Computed values

[DD-r²SCAN + one-dimensional multiphonon theory with HSE06 coupling] baddeleyite (O₂Zr), Hᵢ, net spin 1 μB at charge 0 and 0 μB at charge -1, in a metastable form at charge 0 (remark: one charge is never the lowest (negative U); such values missed their lab check badly, and real capture can be far faster): direct nonradiative multiphonon electron capture cross section at T = 300 K, initial charge state 0 = 3.4e-17 cm²
[HSE06 + one-dimensional multiphonon theory] beta-N₄Si₃, Se_N, on the N site with 3 Si neighbours at a mean 1.73 Å, net spin 1 μB at charge 0 and 0 μB at charge -1 (remark: one charge is never the lowest (negative U); such values missed their lab check badly, and real capture can be far faster): direct nonradiative multiphonon electron capture cross section at T = 300 K, initial charge state 0 = 1.6e-16 cm², direct nonradiative multiphonon electron capture cross section at T = 150 K, initial charge state 0 = 1.3e-16 cm², direct nonradiative multiphonon electron capture cross section at T = 450 K, initial charge state 0 = 2.2e-16 cm², direct multiphonon rate coefficient for electron capture at T = 300 K into the defect with initial charge q = 0 = 2.2e-09 cm³/s, activation energy of the electron capture cross-section near 300 K, charge state 0 = 0.02 eV
[HISS + one-dimensional multiphonon theory with HSE06 coupling] bixbyite In₂O₃, Oᵢ, net spin 1 μB at charge +1 and 0 μB at charge 0 (remark: the host also self-traps holes; near or past the s-wave limit, so it only shows fast capture; such values missed their lab check badly, and real capture can be far faster): hole capture cross section by direct multiphonon emission at 300 K for the defect in charge state 0 = 8.7e-15 cm²
[r²SCAN + one-dimensional multiphonon theory with HSE06 coupling] wurtzite GaN (P63mc), Mn on Ga's site next to a vacancy of Ga, net spin 5 μB at charge 0 and 4 μB at charge -1 (remark: the spin is unsure; a lower electronic state was found; from an extrapolated curve; such values missed their lab check badly, and real capture can be far faster): direct nonradiative multiphonon electron capture cross section at T = 300 K, initial charge state 0 = 6.8e-24 cm²
[r²SCAN + one-dimensional multiphonon theory with HSE06 coupling] monoclinic HfO2 (P21/c), vanadium (V, which isn't a vacancy) on Hf's site, net spin 1 μB at charge 0 and 2 μB at charge -1 (remark: from an extrapolated curve; depends on where the coupling is taken; such values missed their lab check badly, and real capture can be far faster): direct nonradiative multiphonon electron capture cross section at T = 300 K, initial charge state 0 = 1.1e-19 cm²
[HISS + one-dimensional multiphonon theory with HSE06 coupling] diamond cubic Si (Fd-3m), Pt on Si's site, net spin 1 μB at charge +1 and 0 μB at charge 0 (remark: the spin is unsure; the carrier changes its orbital on the way; such values missed their lab check badly, and real capture can be far faster): hole capture cross section by direct multiphonon emission at 300 K for the defect in charge state 0 = 4.7e-16 cm²
[HSE06 + one-dimensional multiphonon theory] α-Ge, Sn_Ge–Hᵢ complex, net spin 0 μB at charge +1 and 1 μB at charge 0, in a metastable form at charge +1 (remark: one charge is never the lowest (negative U); the pair isn't bound at some charges; one charge would lose its carrier to a band; such values missed their lab check badly, and real capture can be far faster): hole capture cross section by direct multiphonon emission at 300 K for the defect in charge state 0 = 7.9e-16 cm², hole capture cross section by direct multiphonon emission at 150 K for the defect in charge state 0 = 4.2e-17 cm², hole capture cross section by direct multiphonon emission at 450 K for the defect in charge state 0 = 1.8e-15 cm², nonradiative hole capture coefficient at 300 K, direct multiphonon emission, for a centre initially in charge state 0 = 1.5e-08 cm³/s, activation energy of the hole capture cross section near 300 K for charge state 0 = 0.07 eV
[DD-r²SCAN + one-dimensional multiphonon theory with HSE06 coupling] zinc blende GeSi, V_Ge–Fᵢ complex, an ordered alloy, net spin 0 μB at charge +1 and 1 μB at charge 0 (remark: the same atoms are lower as another defect; one charge is never the lowest (negative U); such values missed their lab check badly, and real capture can be far faster): hole capture cross section by direct multiphonon emission at 300 K for the defect in charge state 0 = 1.9e-14 cm²
[HISS + one-dimensional multiphonon theory with HSE06 coupling] 4H-SiC (P63mc), Pt on Si's site, on the hexagonal site of Si, net spin 2 μB at charge 0 and 3 μB at charge -1 (remark: the spin is unsure; from an extrapolated curve; other routes probably dominate; such values missed their lab check badly, and real capture can be far faster): hole capture cross section by direct multiphonon emission at 300 K for the defect in charge state -1 = 1.6e-23 cm²
[DD-r²SCAN + one-dimensional multiphonon theory with HSE06 coupling] InGaZnO4 (P2/m), Al on Zn's site next to a vacancy of O, with its cations ordered, on the O site with 2 Ga + 2 Zn neighbours at a mean 2.03 Å, net spin 1 μB at charge +2 and 0 μB at charge +1, in a metastable form at charge +2 (remark: one charge is never the lowest (negative U); the pair isn't bound at some charges; near or past the s-wave limit, so it only shows fast capture; such values missed their lab check badly, and real capture can be far faster): direct nonradiative multiphonon electron capture cross section at T = 300 K, initial charge state +2 = 3.3e-13 cm²
[DD-r²SCAN + one-dimensional multiphonon theory with HSE06 coupling] monoclinic Ga₂O₃, C_O, on the O site with 3 Ga neighbours at a mean 1.91 Å, net spin 0 μB at charge +2 and 1 μB at charge +1, in a metastable form at charge +1 (remark: one charge is never the lowest (negative U); such values missed their lab check badly, and real capture can be far faster): direct nonradiative multiphonon electron capture cross section at T = 300 K, initial charge state +2 = 3.2e-15 cm²
[HISS + one-dimensional multiphonon theory with HSE06 coupling] zinc-blende GaAs (F-43m), Cr on Ga's site, net spin 2 μB at charge +1 and 3 μB at charge 0 (remark: may be a broken-symmetry spin state; such values missed their lab check badly, and real capture can be far faster): hole capture cross section by direct multiphonon emission at 300 K for the defect in charge state 0 = 3.2e-15 cm²
[HISS + one-dimensional multiphonon theory with HSE06 coupling] rock salt MgO, P_O, net spin 0 μB at charge +3 and 1 μB at charge +2 (remark: it has rearranged away from the named sites; a lower electronic state was found; one charge is never the lowest (negative U); the carrier changes its orbital on the way; one vibration describes it poorly; from an extrapolated curve; other routes probably dominate; such values missed their lab check badly, and real capture can be far faster): direct nonradiative multiphonon electron capture cross section at T = 300 K, initial charge state +3 = 6.1e-18 cm²
[HISS + one-dimensional multiphonon theory with HSE06 coupling] alpha-quartz O₂Si (P3₂21, No. 154), Fᵢ–Hᵢ complex, net spin 1 μB at charge +1 and 0 μB at charge 0, in a metastable form at charge 0 (remark: from an extrapolated curve; such values missed their lab check badly, and real capture can be far faster): hole capture cross section by direct multiphonon emission at 300 K for the defect in charge state 0 = 4.5e-16 cm²
[DD-r²SCAN + one-dimensional multiphonon theory with HSE06 coupling] hexagonal La2O3 (P-3m1), Mn on La's site, net spin 3 μB at charge +1 and 4 μB at charge 0, in a metastable form at charge 0 (remark: one charge is never the lowest (negative U); from an extrapolated curve; other routes probably dominate; such values missed their lab check badly, and real capture can be far faster): direct nonradiative multiphonon electron capture cross section at T = 300 K, initial charge state +1 = 3.4e-24 cm²
[HSE06 + one-dimensional multiphonon theory] α-Al₂O₃, Br_O, net spin 1 μB at charge +2 and 0 μB at charge +1, in a metastable form at charge +2 (remark: one charge is never the lowest (negative U); such values missed their lab check badly, and real capture can be far faster): hole capture cross section by direct multiphonon emission at 300 K for the defect in charge state +1 = 4.8e-20 cm², hole capture cross section by direct multiphonon emission at 150 K for the defect in charge state +1 = 3.9e-22 cm², hole capture cross section by direct multiphonon emission at 450 K for the defect in charge state +1 = 5.2e-19 cm², nonradiative hole capture coefficient at 300 K, direct multiphonon emission, for a centre initially in charge state +1 = 3.8e-13 cm³/s, activation energy of the hole capture cross section near 300 K for charge state +1 = 0.17 eV
[r²SCAN + one-dimensional multiphonon theory with HSE06 coupling] rutile (O₂Ti), Ag_Ti, net spin 1 μB at charge -2 and 0 μB at charge -3 (remark: depends on the cell's size; such values missed their lab check badly, and real capture can be far faster): direct nonradiative multiphonon electron capture cross section at T = 300 K, initial charge state -2 = 3.5e-16 cm²